First-principles data

* hexagonal triuranium octoxide(10-10) surface, 17.6 Å slab: MACE-MPA-0 (machine-learned potential) E_surf 0.65 J/m2
* LaSe2 in P21/c: r²SCAN cell parameter a 8.623 Å, unit-cell edge length b 4.287 Å, c 8.562 Å, mass density 6.230 g/cm3, mean distance to the closest neighbouring atom 2.846 Å, β (conventional cell) 90.22 deg
* rhombohedral Ag1 Cu2 Sc4 Zn1 in R-3m, rhombohedral, Cd substitutional on Cu (CdCu), 1 of 8 replaced: MACE-MPA-0 (machine-learned potential) substitution energy 0.00 eV
* trigonal Ba3 O9 Pb1 Zr2 in P-3m1, trigonal, Bi substitutional on Zr (BiZr), 1 of 6 replaced: r²SCAN+rVV10 substitution energy 8.73 eV
* monoclinic Mg2 S1 Se4 Te1 Zn4 in Cm, monoclinic: r²SCAN threshold energy for strong absorption (10 per micrometer) 3.502 eV, optical reflectivity at a wavelength of 589 nm 20.55 %, real part of the complex refractive index at 589 nm 2.658, extinction coefficient κ (λ = 589 nm) 0.015, real part of the complex refractive index at 193 nm 1.997, extinction coefficient κ (λ = 193 nm) 1.949
* Ca5Ir3O12 in P-62m, Cd substituting for Ca (6-fold site), 1 in 10: r²SCAN density of electronic states g(E) within roughly 0.4 eV on either side of the Fermi level 0.552 states/eV per atom
* Sc3Si in Pnma, (100) surface, 10.7 Å film: r²SCAN density of electronic states g(E) within roughly 0.2 eV on either side of the Fermi level 1.200 states/eV per atom
* tetragonal Hf8 Sn1(110) surface in I4/mmm, tetragonal, 13.4 Å slab: SCAN+rVV10 (remark: doubtful: it includes the strain energy of another functional's geometry) E_surf 2.23 J/m2
* cinnabar-type mercury selenide in P3221, trigonal, Na substitutional on Hg (NaHg), 1 of 12 replaced: r²SCAN cell parameter a 4.323 Å, c 10.03 Å, average nearest-neighbor distance at the 2-coordinate dopant site 2.833 Å, change in cell volume per atom -3.218 %
* monoclinic Mo2 Nb1 S5 Se1 in Cm, monoclinic, free-standing 2D crystal, 1-layer slab: r²SCAN+D3(BJ) ΔH_f -0.99 eV/atom
* KBaBi in P63/mmc, (10-10) surface, 10.5 Å film: r²SCAN E_surf 0.76 J/m2
* monoclinic Mg8 Ni1 Pt2 in C2/m, monoclinic: MACE-MPA-0 (machine-learned potential) ΔH_f -0.43 eV/atom
* SrH4N2 in I41/amd, (001) surface, 10.9 Å film: optPBE-vdW ionization energy 4.04 eV
* rhombohedral In5 N3 P2 in R3m, rhombohedral, neutral P vacancy defect (VP) (site 1 of 2), simulation box of 30 atoms: r²SCAN average outward relaxation of the first-neighbor shell around the defect -0.206 Å, max. displacement of host atoms 0.350 Å
* CdSnO2 in P21/m, (110) surface, 8.3 Å film: HSE06 E_vac − E_CBM 3.20 eV
* orthorhombic Mo2 Nb1 Se8 W1 in Imm2, orthorhombic: r²SCAN (remark: doubtful: the cell's symmetry or starting geometry may have kept it from a lower structure) density of electronic states g(E) within roughly 0.4 eV on either side of the Fermi level 0.260 states/eV per atom
* rhombohedral Mo1 Ta7 in R-3m, rhombohedral, neutral Ta vacancy defect (VTa) (next to 3 Mo and 11 Ta), simulation box of 32 atoms: r²SCAN max. displacement of host atoms 0.178 Å
* Ag3AsS4 in Pmn21: r²SCAN direction-averaged hole mass m_h (harmonic mean) 0.631 m0, median optical transition energy 4.630 eV
* orthorhombic Hf1 In2 Ir2 Pd1 Ti2 Zn1 in Amm2, orthorhombic: PET-MAD-S 1.6 (machine-learned potential) ΔH_f -0.63 eV/atom
* TiNbCo5Al in P4/mmm: PBEsol+DMFT largest screened d-shell local moment in the paramagnetic phase 0.426 Bohr magnetons, max. d-shell μ_inst 1.737 Bohr magnetons
* tetragonal Mg2 S1 Se1(110) surface in I-42d, tetragonal, 6.1 Å slab: PBEsol E_vac − E_CBM 3.22 eV
* Hf2Ta3Nb2C7 in I4mm: AM05 (remark: doubtful: it includes the strain energy of another functional's geometry) ΔH_f -0.74 eV/atom
* WMoS2Se2, sheet: HSE12s (remark: doubtful) ionization energy 5.66 eV
* monoclinic C6 Cr3 Nb2 V1 W2 in Pm, monoclinic: HSE06 mean atomic volume 10.2 A^3/atom